A knocked-on arsenic atom in aluminum arsenide (AlAs) [F-43m, No. 216] (46.9 eV PKA bonded to 4 Al, 144-atom supercell, 0 K, recoil along [-0.08 -1 -0.75], 33° from the direction to a bonded neighbor, impact parameter 0.6 Å relative to the As atom 4.0 Å ahead, single trajectory) was studied in r2SCAN molecular dynamics, where its PKA kinetic energy at t = 60.4 fs equals 2.06 eV, its PKA kinetic energy at t = 88.87 fs equals 1.26 eV, its PKA kinetic energy at t = 134.5 fs equals 1.73 eV, its PKA kinetic energy at t = 202.69 fs equals 0.09 eV, its PKA kinetic energy at t = 299.7 fs equals 0.30 eV and its PKA kinetic energy at t = 451.07 fs equals 0.24 eV. An O atom (neighbours Zn at 1.88 Å (which has 4 O), Zn at 1.95 Å (4 O), Zn at 1.99 Å (4 O), Zn at 2.02 Å (4 O); 2.68 Å from the defect) at an O vacancy with one H 2.3 Å away (charge -1; as H on metal; the missing O was bonded to 2 Ga and 1 Zn; the metals nearest to the vacant site are Ga at 1.6 Å, Ga at 1.8 Å, Zn at 2.5 Å, Zn at 2.9 Å and Zn at 3.3 Å) in amorphous gallium zinc oxide with an atomic Ga:Zn ratio of 1:5 was studied in LAK ΔSCF on r2SCAN geometries (remark: not checked against measurements; a learned potential made the glass; metals trap two of the electrons, and in HSE06 such forms are almost never as stable as charge +1; without the cell's charged background, about 0.2 eV higher per unit of positive charge), where its core-electron binding energy shift ΔCEBE of O 1s from the O mean in the defect-free film equals -0.72 eV. a Ge dangling bond (backed by three O) with added OH near the interface of GeO2 on Ge(001) (in the amorphous GeO2, 3.6 Å away from interface 2) was studied in DFT-HSE06 (remark: one site in one model; a nearby site is lower; a lower state of another sort isn't counted; the site was built around H, so may be tight; a lower structure may be missing; not checked against measurements), where its OH binding energy (positive = bound) vs. the free radical, charge state 0 before and after equals 4.29 eV and its energy released on binding a free OH radical, Fermi level at the middle of the Ge band gap equals 4.29 eV. The reaction Sn-O + NH3 → Sn-NH2 + H-O of one molecule with one Sn-O bond in amorphous SnO2 (at one 2.05 Å bond picked for a low transition state, with the attacked Sn bonded to 5 O, and the leaving O to 3 Sn at angles of 106° and 126° to the bond, in the product) was studied in r2SCAN+rVV10 (remark: a learned potential made the glass; other bonds change too; the attacked bond doesn't fully break), where its d(Sn–O) between the attacked and leaving atoms equals 2.37 Å, its Sn(attacked)–N(molecule) distance equals 2.17 Å, its separation between the incoming molecule's N and the transferred H equals 2.25 Å and its O(leaving)–H(transferred) distance equals 0.98 Å. Within LAK on r2SCAN geometries, an O atom (bonded to 3 In; 3.90 Å from the defect) at an O vacancy (charge +2; the missing O was bonded to 2 In and 1 Ga; nearest metals Ga at 2.0 Å, In at 2.2 Å, In at 2.6 Å, In at 3.0 Å and Ga at 3.4 Å) in amorphous indium gallium oxide with an atomic In:Ga ratio of 2:1 (remark: such values missed their lab check; a learned potential made the glass) is found to have a ¹⁷O quadrupole coupling C_Q (eQV_zz/h) of 3.92 MHz. F adatom on Pt(111) was studied in r2SCAN+rVV10//rev-vdW-DF2 (remark: the same calculation in rev-vdW-DF2 missed its lab check on binding energies), where its adsorption free energy in the harmonic approximation at 200 °C and 10 Pa equals -2.04 eV, its adsorption free energy in the harmonic approximation at 300 °C and 10 Pa equals -1.84 eV and its adsorption free energy in the harmonic approximation at 400 °C and 10 Pa equals -1.64 eV. Within r2SCAN+rVV10, the reaction Al-O + HBr → Al-Br + H-O of one molecule with one Al-O bond in amorphous phase of Al2SiO5 (a single bond of length 2.09 Å selected for low TS energy, target Al bound to 5 O, departing O bound to 1 Si plus 2 Al at 92° and 132° from the bond) (remark: not checked against measurements; a learned potential made the glass; the search is unsure in glasses with a metal) is found to have a reactant complex energy with respect to the isolated molecule and the empty glass of -0.62 eV. layered hexagonal (held flat) GaN with Be on 25% of the cation sites and Sn on 25% of the cation sites (stress-free, one quasi-random Ga24Be12Sn12N48 cell) was studied in DFT-PBEsol (remark: not checked against measurements), where its unit-cell parameter a equals 3.276 Å and its c equals 4.892 Å. Within HSE06-D3(BJ)//r2SCAN+rVV10, the etch reaction NiO(s) + 2 HCl(g) + PMe3(g) → NiCl2(PMe3)(g) + H2O(g) of NiO (bulk) [Fm-3m] (remark: only r2SCAN+rVV10 has a lab check's verdict; a structure isn't fully relaxed; another spin state is close in energy) is found to have an overall reaction energy per removed atom of -0.48 eV. Within PBEsol on r2SCAN geometries, gold incorporated on the osmium sublattice in OsAl intermetallic [Pm-3m, No. 221] (chemical-potential range limited by precipitation of the pure elements or by vacancies forming spontaneously, without other compounds as competing phases) (remark: not checked against measurements) is found to have an Au impurity formation energy in the Os-rich limit, referenced to bulk Au of -0.38 eV and an Au impurity formation energy in the Al-rich limit, referenced to bulk Au of -1.08 eV. Within r2SCAN + Landauer transport, cobalt on the Ni sublattice at the Σ3 (111)[1-10] symmetric tilt grain boundary in NiAl with the CsCl structure (solute coverage 7.04 atoms/nm²) (remark: this method missed its lab check on pure metals' clean boundaries; what a magnetic solute adds depends strongly on the functional; the functionals differ on the solute's moment; may not be converged) is found to have an added area-specific resistance vs. the undoped boundary of 0.473 fΩ m², a resistance-area product of 1.17 fΩ m², a ⟨R⟩, average electron reflection probability of 55.9 % and a Landauer conductance per unit area of 0.4765 ×10¹⁵ S/m². Within DFT-PBEsol, Ge transport along the (10-12)/[1-210] symmetric tilt grain boundary in hexagonal close-packed Ru (remark: the same calculation in r2SCAN missed its lab check) is found to have a substitutional Ge energy relative to the most stable Ge site there of 0.00 eV, a relative energy of the substitutional Ge–vacancy pair on Ru sites, referenced to the most stable Ge state there of 1.27 eV and an interstitial or interstitialcy Ge defect energy, with the most stable Ge state there as zero of 3.57 eV. the aqueous conversion of [Co(C2H6NO)(H2O)4]²⁺ (octahedral, singlet, ligand bound by 1 alcohol O and 1 amine N) to [Co(C2H7NO)(OH)(H2O)3]²⁺ (octahedral, singlet, ligand bound by 1 alcohol OH and 1 amine N, protonated at coordinated alcohol O) (balanced by liquid water; ligand, in any protonation state: ethanolamine) was studied in r2SCAN-D4/SMD//B3LYP-D4 with no outer waters (remark: not checked against measurements), where its change in standard Gibbs free energy at 25 °C equals 6.8 kJ mol⁻¹. Within DD-PBE0 on HSE06 geometries, a pair made of magnesium incorporated on the zirconium sublattice and niobium incorporated on the zirconium sublattice in baddeleyite (ZrO2) (charge -2, spin 1/2, about C1 symmetry, nucleus: O with 1 Nb at 2.01 Å and 2 Zr at 2.09 to 2.14 Å, 2.01 Å from the atom with the most spin) (remark: the sign means little, as η is near 1) is found to have a quadrupolar coupling constant χ of oxygen-17 of -1.41 MHz. Within RPBE on r2SCAN geometries, vacancy-assisted titanium migration in Ru2Al3 intermetallic [I4/mmm, No. 139] (Al-substitutional, in a pair with V_Al, rich limits at Δμ_i = 0 or zero vacancy formation energy, whichever is reached first, without other compounds) (remark: the same calculation in r2SCAN missed its lab check; a lower, disordered structure isn't counted; an upper bound; diffusion in real samples may be far faster) is found to have a Ru-rich activation energy for diffusion via equilibrium vacancies of 2.63 eV and an Al-rich activation energy for diffusion via equilibrium vacancies of 3.75 eV. Within LAK on r2SCAN geometries, an O atom (bonded to 2 In, 1 Ga and 1 Zn; 3.80 Å from the defect) at an O vacancy with one H 4.3 Å away (charge +1; as H on metal; the missing O was bonded to 2 In and 1 Ga; the metals nearest to the vacant site are Ga at 1.9 Å, In at 2.4 Å, In at 2.9 Å, Zn at 3.3 Å and Zn at 4.0 Å) in amorphous InGaZnO4 of low density (4.75 g/cm³) (remark: such values missed their lab check; a learned potential made the glass) is found to have a ¹⁷O quadrupole coupling C_Q (eQV_zz/h) of -2.73 MHz.